{"formula": "C18H4F4N4S4", "sg": "P-1", "xc": "r2SCAN+D4", "hole eff. mass (directional harmonic avg.) [m0]": 2.886}
{"formula": "Nb₅Pb", "sg": "Cmmm", "xc": "PET-OMat-S (machine-learned potential)", "GH [GPa]": 54.41, "VRH Young's modulus [GPa]": 145.8, "Hill-averaged Poisson ratio": 0.340, "polycrystalline P-wave velocity [km s⁻¹]": 4.811, "polycrystalline transverse sound velocity [km s⁻¹]": 2.369, "Debye temperature derived from elastic moduli [K]": 295.9}
{"formula": "UPdSb₂", "sg": "P4/nmm", "xc": "DFT (PBEsol)", "remark": "not the ground state", "density of electronic states g(E) within roughly 0.2 eV on either side of the Fermi level [states/eV per atom]": 2.037, "spin polarisation in the vicinity of the Fermi level [%]": 77.89, "largest local spin magnetic moment μ_spin [μ_B]": 1.677}
{"formula": "K3AsP2", "sg": "C2/c", "xc": "r2SCAN meta-GGA", "electron effective mass [m0]": 1.90}
{"formula": "BTe3O3F15", "sg": "P63/m", "case": "-1.5% biaxial strain in the (0001) plane", "xc": "HSE06+D3", "calculated direct band gap [eV]": 6.515, "E(ε) − E(0) [meV per atom]": 1.724, "avg. in-plane stress (+ = tension) [GPa]": -0.744}
{"formula": "CsRbNiH4", "sg": "I-4m2", "case": "on the lattice of CsRbPdH4", "xc": "HSE06 hybrid DFT", "calculated direct band gap [eV]": 2.806}
{"formula": "ordered Cd₀.₂₅Zn₀.₇₅S₀.₇₅Se₀.₂₅", "sg": "Cm", "case": "on the lattice of MgZn3S3Se", "xc": "HSE06 hybrid DFT", "calculated direct band gap [eV]": 2.741}
{"formula": "GeBiSbTe₄", "case": "two-dimensional (2D) nanosheet", "xc": "SCAN+rVV10", "remark": "doubtful", "VBM depth below vacuum [eV]": 5.28}
{"formula": "MnRu₂Al₃", "sg": "P4/mmm", "xc": "DFT (PBEsol)", "magnetization M [μB/atom]": 0.44}
{"formula": "SeOH₂", "sg": "Pca2₁", "xc": "HSE06+D3", "electron effective mass [m0]": 0.53}
{"formula": "ordered Cd₀.₆Hg₀.₄S", "sg": "Imm2", "xc": "r2SCAN meta-GGA", "formation energy [eV/atom]": -0.55}
{"formula": "K2O", "sg": "P42/mnm", "xc": "GW (G0W0 from r2SCAN)", "calculated band-gap energy [eV]": 1.92}
{"formula": "ZrTaS₂Te₂", "sg": "P3m1", "case": "-3.6% uniaxial strain along [1-100], other dimensions held", "xc": "rev-vdW-DF2", "calculated band-gap energy [eV]": 0.00}
{"formula": "NiCu₅Al₄", "sg": "P3m1", "xc": "SevenNet-l3i5 (machine-learned potential)", "compression modulus [GPa]": 133}
{"formula": "Mn₄Si₇", "sg": "P4̄c2", "case": "-1.6% uniaxial strain along [001]", "xc": "DFT (PBEsol)", "remark": "without LO-TO splitting", "highest-frequency Γ mode without LO–TO splitting [cm-1]": 546}
{"formula": "C6Br6", "sg": "P21/c", "case": "+1.5% biaxial strain in the (100) plane, other dimensions held", "xc": "rVV10", "electron effective mass [m0]": 0.54}